First-principles data

TaZr2B6 (P6/mmm, no. 191) / r2SCAN / bulk resistivity times mean free path along the axis where the product is largest: 10.2 ×10⁻¹⁶ Ω m²
ZrTa2Ir2Ga2 (R-3m) / r2SCAN / bulk resistivity times mean free path along the axis where the product is largest: 119 ×10⁻¹⁶ Ω m²
MnCaB4 (Cmmm, no. 65) / r2SCAN / bulk resistivity times mean free path along the axis where the product is largest: 84.8 ×10⁻¹⁶ Ω m²
Pt2Rh5Fe (I4/mmm, no. 139) / r2SCAN / bulk resistivity times mean free path along the axis where the product is largest: 14.4 ×10⁻¹⁶ Ω m²
Zn11RhY (C2/m, no. 12) / r2SCAN / bulk resistivity times mean free path along the axis where the product is largest: 17.8 ×10⁻¹⁶ Ω m²
ZnIr3Ca3 (Cmcm, no. 63) / r2SCAN / bulk resistivity times mean free path along the axis where the product is largest: 28.7 ×10⁻¹⁶ Ω m²
LaBa8 (I4/mmm, no. 139) / r2SCAN / bulk resistivity times mean free path along the axis where the product is largest: 49.2 ×10⁻¹⁶ Ω m² / degree of spin polarization of the current: 41 %
InPt3Ca2Ge4 (P-4m2, no. 115) / r2SCAN / bulk resistivity times mean free path along the axis where the product is largest: 19.3 ×10⁻¹⁶ Ω m²
In5Ir3Sr2 (Cmc21, no. 36) / r2SCAN / bulk resistivity times mean free path along the axis where the product is largest: 67.6 ×10⁻¹⁶ Ω m²
Zr2Si (dizirconium silicide) (P-62m, no. 189) / r2SCAN / bulk resistivity times mean free path along the axis where the product is largest: 53.3 ×10⁻¹⁶ Ω m²
YLa5Se6 (C2/m, no. 12) / r²SCAN+rVV10 / bulk resistivity times mean free path along the axis where the product is largest: 14.5 ×10⁻¹⁶ Ω m²
SnAg5Mg2 (I4/mmm, no. 139) / r2SCAN / bulk resistivity times mean free path along the axis where the product is largest: 13.3 ×10⁻¹⁶ Ω m²